DFT results

[DFT (r2SCAN)] tetragonal Fe5ZnAl9 (I4): net magnetization = 0.00 Bohr magnetons per atom
[r2SCAN+U] monoclinic PbLa2ThW4O14 (C2/m): net magnetization = 0.36 Bohr magnetons per atom
[r2SCAN+U] monoclinic BaNi2SiO6 (P21/m) (remark: the magnetic order is undecided): net magnetization = 0.00 Bohr magnetons per atom
[DFT (r2SCAN)] monoclinic Au2Si3Bi (P21/m): net magnetization = 0.00 Bohr magnetons per atom
[DFT (r2SCAN)] orthorhombic AgPbSnSbTe4 (Pmmm): net magnetization = 0.00 Bohr magnetons per atom
[hybrid DFT (HSE06)] orthorhombic cobalt(II) bromide (Pna21): net magnetization = 0.00 Bohr magnetons per atom
[r2SCAN+rVV10] orthorhombic Zn2SnSb2 (Cmcm): net magnetization = 0.00 Bohr magnetons per atom
[DFT (r2SCAN)] tetragonal MnFePd2 (P4/mmm): net magnetization = 0.00 Bohr magnetons per atom
[r2SCAN+U+rVV10] monoclinic SnVF4 (P21/c): net magnetization = 0.00 Bohr magnetons per atom
[r2SCAN+rVV10] tetragonal vanadium monotelluride (P4/nmm): net magnetization = 0.00 Bohr magnetons per atom
[DFT (r2SCAN)] tetragonal Y4CoPd11 (I4/mmm) (remark: the magnetic order is undecided): net magnetization = 0.13 Bohr magnetons per atom
[r2SCAN+rVV10] trigonal Ni2Sb2Se5 (P3m1): net magnetization = 0.00 Bohr magnetons per atom
[DFT (r2SCAN)] trigonal Ga2Ge7 (P31m): net magnetization = 0.00 Bohr magnetons per atom
[r2SCAN+rVV10] triclinic LaBi2ScO6 (P1): net magnetization = 0.00 Bohr magnetons per atom
[r2SCAN+U] hexagonal FeInO3 (P63/mmc): net magnetization = 0.00 Bohr magnetons per atom
[DFT (r2SCAN)] orthorhombic KVTe2 (Cmcm) (remark: the magnetic order is undecided): net magnetization = 0.52 Bohr magnetons per atom
[r2SCAN+rVV10] rhombohedral ZrNb2O5 (R-3) (remark: the magnetic order is undecided): net magnetization = 0.03 Bohr magnetons per atom
[r2SCAN+rVV10] Sr3PbPo3Te (Pm-3m): net magnetization = 0.00 Bohr magnetons per atom
[DFT (r2SCAN)] tetragonal La2PtGe2 (I41/amd): net magnetization = 0.00 Bohr magnetons per atom
[r2SCAN+rVV10] orthorhombic Ag3GaSnO5 (Cmc21): net magnetization = 0.00 Bohr magnetons per atom
[DFT (r2SCAN)] alpha′-FeCo: net magnetization = 2.41 Bohr magnetons per atom [experiment: saturation moment per atom 2.35 μB (CuZn type, 0 K, ordered state)]
[DFT (r2SCAN)] YFe3 (R-3m): net magnetization = 1.62 Bohr magnetons per atom [experiment: saturation moment per atom 1.25 μB]
[DFT (r2SCAN)] tetragonal CaNiN2 (P4/mmm): net magnetization = 0.00 Bohr magnetons per atom
[DFT (r2SCAN)] orthorhombic Sr3O2 (Pmmn): net magnetization = 0.00 Bohr magnetons per atom